Measurements on SrTiO3 (Pm-3m) find an electron mass of 1.3 m_e (density-of-states, degenerate n-type, Schottky barrier tunnelling).
Task: estimate the DFT-PBEsol result for cubic strontium titanium trioxide (Pm-3m) (+2.4% [110] uniaxial strain, lateral dimensions fixed).
Answer: average electron effective mass 0.55 m_e